First-principles data

GGA-PBEsol gives a neutral Si-on-C antisite (4-fold site) in TaSiC2 (P63mc) (32-atom cell) a near-Fermi-level density of states (DOS, window half-width ≈ 0.4 eV) of 0.350 states/eV per atom. GGA-PBE gives tetragonal Zr2SrBaO6(100) surface (I-42m, #121) (5.9 Å thick) an electron affinity (EA) of 1.43 eV. HSE gives the (010) surface of In5NP3As (Imm2) (6.1 Å film) an ionisation energy of 5.16 eV. PBE+D3(BJ) gives a neutral vacant Se site in Janus SnSSe (+0.8% biaxial strain in the (0001) plane, 27-atom supercell) an avg. 1NN radial relaxation around the defect (+ outward, − inward) of 0.213 Å and a largest displacement magnitude among host-lattice atoms of 0.218 Å. GGA-PBE predicts that CdHg5Se5S (Pm) has an alloy formation enthalpy from the Pm parent compounds CdHg5S6 and CdHg5Se6 of 1.640 meV per atom. PBE+D3(BJ) gives trigonal tin(IV) oxide(0001) surface (P3_121, #152) (6.3 Å thick) (remark: doubtful: it includes the strain energy of another functional's geometry) a surface energy of 1.05 J/m^2. HSEsol predicts that the (100) surface of Cs2LiVS4 (Fddd) (7.3 Å film) (remark: doubtful: the gap is so narrow that the bands may be crossed or inverted) has a calculated E_g (direct) of 0.137 eV. GGA-PBE gives a neutral vacant N site (site 1 of 2) in β-tantalum heminitride (27-site supercell, μ_N at the N-rich limit) an E_f of 3.07 eV.